Relaxed structures from a DFT study of the Ga vacancy at the Ga core of the perfect 60° dislocation in GaAs (F-43m)

They can include metastable forms and reference structures, such as a clean host or a free molecule. Learned potentials proposed many of the starting structures, and made any amorphous part.

The defect in the dipole's cell (As288Ga287, net moment 1 μB), relaxed in r2SCAN:
575
Lattice="18.9511 -19.7375 -0.8986 22.6495 19.7375 0.508 0 0 16.0337" pbc="T T T"
As 24.861 -0.404 -0.209
Ga 27.111 0.502 -0.174
As 23.029 -3.693 0.011
Ga 18.337 -2.882 -0.002
Ga 25.334 -2.836 0.018
Ga 23.19 -6.155 0.14
As 16.1 -3.759 0.086
As 20.644 -16.858 0.211
Ga 23.026 -16.022 0.207
As 23.191 -13.554 0.236
As 25.609 -10.266 0.23
Ga 20.932 -9.444 0.222
As 20.882 -6.983 0.162
As 27.958 -6.906 0.205
Ga 16.264 -6.201 0.223
As 30.325 -3.426 0.19
Ga 16.123 -16.031 0.27
As 16.275 -13.578 0.327
Ga 25.555 -12.76 0.252
Ga 18.582 -12.736 0.266
As 18.627 -10.281 0.267
Ga 27.953 -9.429 0.272
Ga 30.295 -5.982 0.275
Ga 14.054 -9.498 0.385
As 14.006 -7.072 0.39
Ga 11.645 -3.022 0.416
As 11.138 -0.647 0.385
As 11.765 -10.32 0.51
Ga 32.833 -2.786 0.494
Ga 9.473 -6.374 0.621
As 7.161 -7.055 0.726
As 9.47 -3.991 0.745
As 40.422 -0.437 0.666
As 33.455 -0.34 0.684
Ga 35.913 0.453 0.691
As 36.453 2.875 0.839
Ga 5.168 -2.859 0.876
Ga 1.196 0.443 1.049
Ga 32.023 3.866 0.951
Ga 34.406 7.003 0.955
As 5.707 -0.442 1.073
Ga 8.134 0.329 1.068
As 8.822 2.743 1.139
As 32.089 6.282 1.056
As 29.888 2.76 1.155
Ga 27.565 7.065 1.247
Ga 29.811 10.274 1.165
Ga 11.358 3.451 1.266
As 11.315 6.004 1.25
Ga 13.651 6.923 1.327
As 13.656 9.446 1.275
As 27.521 9.488 1.262
Ga 16.001 10.269 1.348
Ga 25.331 13.584 1.341
Ga 25.458 3.738 1.41
As 18.405 6.151 1.408
As 25.312 6.186 1.353
Ga 20.711 6.98 1.404
As 20.668 9.442 1.376
Ga 22.973 10.279 1.352
As 23.026 12.737 1.38
As 16.062 12.758 1.352
Ga 18.422 13.554 1.397
As 25.501 16.037 1.42
As 14.447 -0.546 1.546
As 16.253 2.833 1.463
As 23.216 2.863 1.508
Ga 18.556 3.684 1.493
As 18.617 16.02 1.459
Ga 20.992 16.862 1.467
Ga 16.677 0.384 1.668
Ga 23.632 0.424 1.74
As 21.372 -0.435 1.753
As 28.59 -0.081 1.773
As 19.525 -3.712 2.024
Ga 21.802 -2.874 1.984
As 26.65 -3.572 2.056
Ga 14.933 -2.932 2.072
Ga 28.992 -2.582 2.1
Ga 19.54 -16.017 2.223
Ga 22.046 -12.723 2.241
As 22.103 -10.253 2.228
Ga 24.436 -9.429 2.224
As 17.423 -7.011 2.227
As 24.411 -6.942 2.159
Ga 19.702 -6.166 2.157
Ga 26.744 -6.078 2.183
As 17.199 -16.88 2.26
As 19.713 -13.557 2.262
Ga 15.181 -12.724 2.343
As 29.118 -10.313 2.293
Ga 17.484 -9.456 2.274
As 31.474 -6.884 2.306
As 15.197 -10.293 2.375
Ga 12.868 -6.272 2.411
As 12.75 -3.858 2.399
Ga 10.631 -9.534 2.537
Ga 33.851 -6.128 2.452
As 34.006 -3.64 2.502
As 10.611 -7.134 2.596
Ga 36.442 -2.868 2.568
As 36.958 -0.433 2.688
Ga 39.35 0.425 2.677
Ga 6.073 -6.212 2.754
Ga 8.46 -3.098 2.792
Ga 32.983 0.797 2.752
As 6.157 -3.779 2.855
Ga 35.463 3.808 2.86
As 35.533 6.223 2.943
As 2.269 -0.416 3.046
As 33.13 3.163 2.977
As 9.048 -0.73 3.094
Ga 4.649 0.436 3.076
As 5.204 2.865 3.107
Ga 7.654 3.622 3.137
Ga 28.802 3.8 3.079
Ga 30.975 7.088 3.078
As 30.96 9.494 3.142
As 7.76 6.115 3.161
As 28.721 6.234 3.207
Ga 10.14 6.893 3.233
As 12.668 2.704 3.309
As 24.111 9.455 3.348
Ga 12.487 10.322 3.258
Ga 26.393 10.3 3.28
As 26.425 12.737 3.329
Ga 13.147 0.232 3.429
As 26.597 2.921 3.429
Ga 14.989 3.635 3.424
As 14.878 6.122 3.355
As 21.882 6.16 3.413
Ga 17.206 6.964 3.398
Ga 24.162 7.004 3.359
As 17.178 9.442 3.361
Ga 19.508 10.261 3.38
As 19.57 12.728 3.398
Ga 21.9 13.562 3.394
Ga 24.431 16.887 3.44
As 19.768 2.859 3.523
Ga 22.044 3.703 3.493
As 22.094 16.021 3.46
Ga 27.127 0.506 3.626
As 17.903 -0.444 3.721
Ga 20.165 0.412 3.715
As 24.877 -0.407 3.767
As 23.03 -3.692 4.017
Ga 18.34 -2.878 4.006
Ga 25.337 -2.841 4.014
Ga 23.19 -6.156 4.146
As 16.103 -3.753 4.094
As 20.645 -16.859 4.218
Ga 23.026 -16.022 4.214
As 23.191 -13.554 4.244
As 25.61 -10.266 4.238
Ga 20.932 -9.444 4.229
As 20.882 -6.982 4.169
As 27.961 -6.904 4.211
Ga 16.269 -6.193 4.231
As 30.328 -3.42 4.184
Ga 16.12 -16.03 4.275
As 16.273 -13.577 4.334
Ga 25.556 -12.759 4.259
Ga 18.58 -12.736 4.273
As 18.626 -10.28 4.273
Ga 27.955 -9.428 4.276
Ga 30.299 -5.978 4.276
Ga 14.067 -9.48 4.396
As 14.012 -7.059 4.398
Ga 11.645 -3.023 4.424
As 11.139 -0.648 4.393
As 11.782 -10.289 4.52
Ga 32.835 -2.776 4.494
Ga 9.473 -6.376 4.628
As 7.161 -7.059 4.731
As 40.422 -0.437 4.671
Ga 35.922 0.456 4.712
As 9.471 -3.992 4.752
As 33.461 -0.341 4.78
As 36.448 2.876 4.846
Ga 5.169 -2.859 4.885
Ga 34.437 7.044 4.975
As 5.707 -0.442 5.081
Ga 8.135 0.329 5.076
Ga 1.197 0.442 5.055
As 8.822 2.743 5.147
Ga 32.099 3.972 5.068
As 32.124 6.36 5.067
As 29.878 3.103 5.153
Ga 27.572 7.04 5.226
Ga 29.812 10.268 5.168
Ga 11.358 3.451 5.274
As 11.315 6.004 5.258
Ga 13.651 6.923 5.335
As 13.656 9.446 5.283
As 27.526 9.469 5.257
Ga 25.331 13.585 5.349
Ga 25.45 3.745 5.419
As 18.405 6.152 5.417
As 25.312 6.188 5.362
Ga 20.711 6.981 5.412
As 20.668 9.443 5.385
Ga 16.001 10.269 5.357
Ga 22.973 10.279 5.359
As 23.026 12.736 5.389
As 16.062 12.759 5.362
Ga 18.422 13.554 5.404
As 25.502 16.038 5.428
As 16.253 2.835 5.472
As 23.214 2.864 5.515
Ga 18.557 3.685 5.501
As 18.616 16.02 5.464
Ga 20.992 16.862 5.473
As 14.448 -0.543 5.554
Ga 16.678 0.386 5.677
Ga 23.649 0.429 5.726
As 21.385 -0.433 5.753
As 28.271 -0.356 5.771
As 19.527 -3.711 6.031
Ga 21.804 -2.873 5.991
As 26.613 -3.647 6.066
Ga 14.934 -2.929 6.08
Ga 28.957 -2.752 6.131
Ga 30.245 0.916 6.104
Ga 19.535 -16.02 6.229
Ga 22.04 -12.729 6.248
As 22.095 -10.264 6.236
Ga 24.425 -9.445 6.232
As 17.425 -7.01 6.235
As 24.393 -6.97 6.167
Ga 19.704 -6.165 6.165
Ga 26.719 -6.124 6.193
As 17.195 -16.881 6.266
As 19.709 -13.561 6.27
As 29.117 -10.312 6.3
Ga 17.486 -9.455 6.284
As 31.474 -6.881 6.313
Ga 15.182 -12.725 6.355
As 15.201 -10.292 6.383
Ga 12.871 -6.265 6.421
As 12.751 -3.853 6.408
Ga 10.637 -9.521 6.549
Ga 33.85 -6.123 6.461
As 34.005 -3.636 6.508
As 10.614 -7.123 6.607
Ga 36.441 -2.87 6.573
As 36.965 -0.438 6.699
Ga 39.351 0.424 6.683
Ga 6.074 -6.214 6.76
Ga 8.461 -3.098 6.799
Ga 32.537 0.752 6.836
As 6.158 -3.781 6.862
Ga 35.464 3.797 6.88
As 33.176 3.092 7.009
As 35.539 6.217 6.955
As 9.048 -0.73 7.102
As 2.268 -0.417 7.054
Ga 4.648 0.436 7.083
As 5.204 2.864 7.115
Ga 7.653 3.622 7.145
Ga 30.989 7.115 7.099
Ga 28.755 3.904 7.178
As 7.759 6.115 7.169
As 28.713 6.309 7.236
Ga 10.139 6.894 7.241
As 30.963 9.516 7.155
As 12.668 2.705 7.317
Ga 12.487 10.323 7.265
Ga 26.398 10.292 7.279
As 26.427 12.731 7.332
Ga 13.148 0.234 7.437
As 26.594 2.912 7.434
Ga 14.99 3.636 7.433
As 14.878 6.122 7.363
As 21.883 6.16 7.421
Ga 17.206 6.965 7.407
Ga 24.162 7.006 7.37
As 17.179 9.443 7.37
As 24.112 9.455 7.356
Ga 19.508 10.262 7.389
As 19.57 12.729 7.406
Ga 21.9 13.563 7.402
Ga 24.431 16.887 7.448
As 19.768 2.858 7.531
Ga 22.043 3.703 7.503
As 22.094 16.022 7.467
As 17.908 -0.444 7.726
Ga 20.171 0.412 7.718
Ga 27.048 0.495 7.728
As 24.826 -0.43 7.789
As 23.021 -3.704 8.027
Ga 18.341 -2.877 8.014
Ga 25.327 -2.865 8.027
As 16.104 -3.752 8.102
As 20.642 -16.859 8.225
Ga 23.024 -16.024 8.222
As 25.607 -10.271 8.246
Ga 20.929 -9.449 8.238
As 20.877 -6.988 8.178
As 27.958 -6.916 8.221
Ga 16.271 -6.192 8.239
Ga 23.184 -6.167 8.156
As 30.336 -3.434 8.207
Ga 16.123 -16.033 8.287
As 16.276 -13.58 8.344
As 23.189 -13.556 8.252
Ga 25.554 -12.763 8.268
Ga 18.58 -12.738 8.283
As 18.625 -10.283 8.283
Ga 27.953 -9.435 8.286
Ga 30.3 -5.989 8.289
Ga 14.069 -9.478 8.403
As 14.014 -7.057 8.407
Ga 11.646 -3.019 8.434
As 11.138 -0.645 8.402
As 11.785 -10.287 8.529
Ga 32.867 -2.745 8.511
Ga 9.474 -6.371 8.639
As 7.161 -7.052 8.742
As 40.423 -0.437 8.678
Ga 35.91 0.447 8.715
As 9.471 -3.988 8.762
As 33.506 -0.324 8.759
Ga 5.169 -2.861 8.892
As 36.462 2.868 8.859
Ga 32.128 3.974 9.04
Ga 34.44 7.045 8.982
As 5.706 -0.443 9.09
Ga 8.134 0.329 9.084
Ga 1.196 0.442 9.063
As 32.128 6.362 9.081
As 8.821 2.743 9.155
As 29.894 3.114 9.172
Ga 29.812 10.278 9.182
Ga 11.357 3.451 9.282
As 11.314 6.004 9.266
Ga 13.651 6.924 9.343
Ga 27.558 7.074 9.258
As 13.656 9.446 9.291
As 27.52 9.494 9.275
Ga 25.448 3.738 9.435
As 18.406 6.152 9.425
As 25.312 6.185 9.371
Ga 20.712 6.981 9.421
As 20.669 9.443 9.393
Ga 16.001 10.27 9.364
Ga 22.974 10.28 9.368
As 23.027 12.737 9.397
As 16.062 12.759 9.369
Ga 18.422 13.555 9.412
Ga 25.333 13.58 9.355
As 25.502 16.035 9.436
As 16.255 2.835 9.481
As 23.211 2.861 9.525
Ga 18.558 3.685 9.511
As 18.617 16.021 9.472
Ga 20.992 16.863 9.481
As 14.451 -0.543 9.562
Ga 16.683 0.386 9.685
As 21.368 -0.439 9.768
As 28.271 -0.353 9.799
Ga 23.625 0.422 9.753
As 19.524 -3.714 10.04
Ga 21.8 -2.879 10.002
As 26.606 -3.652 10.079
Ga 14.936 -2.928 10.089
Ga 28.949 -2.762 10.138
Ga 30.264 0.907 10.089
Ga 19.538 -16.021 10.239
As 22.094 -10.266 10.245
Ga 24.424 -9.449 10.24
As 17.423 -7.012 10.244
As 24.391 -6.973 10.177
Ga 19.701 -6.168 10.175
Ga 26.718 -6.131 10.201
As 17.201 -16.883 10.276
As 19.71 -13.562 10.279
Ga 22.04 -12.731 10.257
As 29.117 -10.316 10.31
Ga 17.485 -9.457 10.292
As 31.475 -6.886 10.324
Ga 15.18 -12.727 10.363
As 15.2 -10.294 10.392
Ga 12.872 -6.264 10.429
As 12.752 -3.852 10.416
Ga 33.852 -6.125 10.468
As 34.014 -3.641 10.518
Ga 10.638 -9.521 10.556
As 10.615 -7.123 10.615
Ga 36.448 -2.866 10.584
As 36.974 -0.435 10.702
Ga 39.353 0.422 10.693
Ga 6.073 -6.212 10.772
Ga 8.46 -3.097 10.809
Ga 32.566 0.728 10.803
As 6.157 -3.779 10.873
Ga 35.458 3.791 10.881
As 33.169 3.083 11.002
As 35.539 6.212 10.962
As 9.048 -0.729 11.112
As 2.265 -0.417 11.063
Ga 4.646 0.435 11.092
As 5.202 2.863 11.123
Ga 30.991 7.115 11.11
Ga 7.652 3.621 11.154
Ga 28.757 3.904 11.204
As 7.759 6.114 11.178
As 28.713 6.312 11.245
As 30.964 9.516 11.164
As 12.668 2.705 11.325
Ga 10.138 6.892 11.25
Ga 12.487 10.32 11.275
Ga 26.394 10.298 11.3
As 26.426 12.736 11.347
Ga 13.149 0.234 11.444
As 26.595 2.913 11.447
Ga 14.989 3.635 11.441
As 14.878 6.123 11.372
As 21.882 6.159 11.431
Ga 17.206 6.965 11.415
Ga 24.161 7.005 11.379
As 17.178 9.444 11.378
As 24.111 9.455 11.365
Ga 19.508 10.263 11.397
As 19.57 12.73 11.414
Ga 21.899 13.564 11.411
As 19.769 2.858 11.541
Ga 22.045 3.702 11.516
As 22.093 16.023 11.476
Ga 24.43 16.886 11.455
As 17.906 -0.444 11.739
Ga 20.169 0.412 11.736
As 24.826 -0.429 11.802
Ga 27.048 0.499 11.761
As 23.019 -3.704 12.037
Ga 18.341 -2.878 12.023
Ga 25.325 -2.864 12.041
As 16.104 -3.753 12.111
As 20.643 -16.86 12.236
Ga 23.025 -16.024 12.232
Ga 20.928 -9.449 12.247
As 20.876 -6.989 12.187
As 27.958 -6.915 12.231
Ga 16.27 -6.193 12.248
Ga 23.183 -6.167 12.165
As 30.336 -3.432 12.212
Ga 16.122 -16.034 12.292
As 23.189 -13.557 12.261
Ga 25.554 -12.763 12.277
Ga 18.579 -12.739 12.291
As 18.624 -10.284 12.292
As 25.607 -10.271 12.255
Ga 27.953 -9.434 12.295
Ga 30.299 -5.987 12.297
As 16.274 -13.581 12.353
Ga 14.068 -9.48 12.411
As 14.014 -7.058 12.415
Ga 11.645 -3.021 12.442
As 11.139 -0.646 12.409
As 11.785 -10.289 12.537
Ga 32.87 -2.745 12.512
Ga 9.473 -6.373 12.647
As 40.42 -0.436 12.692
Ga 35.911 0.442 12.713
As 7.161 -7.055 12.752
As 9.471 -3.99 12.771
As 33.511 -0.329 12.753
Ga 5.168 -2.859 12.902
As 36.462 2.864 12.861
Ga 32.119 3.965 13.031
Ga 34.437 7.043 12.984
As 5.706 -0.442 13.099
Ga 8.133 0.329 13.093
Ga 1.195 0.442 13.075
As 32.127 6.355 13.089
As 8.821 2.743 13.164
As 29.878 3.143 13.207
Ga 29.811 10.273 13.192
Ga 11.357 3.451 13.291
As 11.314 6.004 13.276
Ga 27.561 7.056 13.276
As 13.656 9.446 13.301
As 27.523 9.482 13.288
As 18.405 6.151 13.433
As 25.309 6.185 13.38
Ga 13.651 6.924 13.352
Ga 20.712 6.98 13.43
As 20.668 9.443 13.401
Ga 16.001 10.27 13.374
Ga 22.972 10.28 13.377
As 23.026 12.737 13.405
As 16.062 12.759 13.378
Ga 18.422 13.556 13.422
Ga 25.331 13.585 13.367
As 25.5 16.038 13.446
As 16.253 2.834 13.489
As 23.219 2.863 13.536
Ga 18.556 3.684 13.519
Ga 25.458 3.741 13.456
As 18.617 16.022 13.484
Ga 20.992 16.863 13.492
As 14.447 -0.545 13.571
Ga 16.678 0.385 13.694
As 21.381 -0.434 13.782
As 28.257 -0.342 13.829
Ga 23.644 0.428 13.776
As 19.526 -3.712 14.05
Ga 21.802 -2.874 14.013
As 26.609 -3.644 14.09
Ga 14.934 -2.931 14.097
Ga 28.953 -2.744 14.138
Ga 30.238 0.932 14.103
Ga 19.536 -16.02 14.249
Ga 24.425 -9.445 14.249
As 24.392 -6.969 14.186
Ga 19.703 -6.166 14.184
Ga 26.718 -6.122 14.208
As 17.197 -16.881 14.286
As 19.71 -13.562 14.288
Ga 22.041 -12.73 14.266
As 22.095 -10.264 14.253
As 29.117 -10.312 14.32
Ga 17.484 -9.457 14.302
As 17.424 -7.012 14.253
As 31.474 -6.881 14.335
Ga 15.179 -12.727 14.371
As 15.198 -10.295 14.4
Ga 12.87 -6.268 14.437
As 12.751 -3.855 14.425
Ga 33.851 -6.124 14.478
As 34.008 -3.637 14.529
Ga 10.635 -9.527 14.564
As 10.613 -7.128 14.624
Ga 36.442 -2.868 14.596
As 36.961 -0.435 14.712
Ga 39.349 0.424 14.707
Ga 6.073 -6.212 14.78
Ga 8.46 -3.098 14.817
Ga 32.542 0.743 14.76
As 6.157 -3.78 14.881
Ga 35.464 3.793 14.881
As 33.179 3.075 14.989
As 35.536 6.211 14.967
As 9.048 -0.73 15.12
As 2.267 -0.416 15.073
Ga 4.647 0.436 15.102
As 5.204 2.865 15.133
Ga 30.983 7.105 15.118
Ga 7.653 3.622 15.163
As 7.76 6.115 15.187
As 30.963 9.508 15.174
As 12.667 2.704 15.334
Ga 28.813 3.875 15.324
As 28.713 6.293 15.266
Ga 10.139 6.894 15.26
Ga 12.487 10.324 15.284
Ga 26.394 10.298 15.306
Ga 14.989 3.635 15.449
As 14.878 6.122 15.38
As 21.882 6.158 15.439
Ga 17.206 6.964 15.424
Ga 24.162 7.005 15.39
As 17.179 9.442 15.386
As 24.11 9.455 15.373
Ga 19.508 10.262 15.406
As 19.57 12.729 15.423
As 26.425 12.736 15.354
Ga 21.899 13.563 15.42
Ga 13.147 0.232 15.454
As 19.767 2.857 15.548
As 26.613 2.912 15.452
Ga 22.044 3.7 15.523
As 22.094 16.022 15.486
Ga 24.43 16.887 15.466
As 17.902 -0.447 15.746
Ga 20.165 0.411 15.741
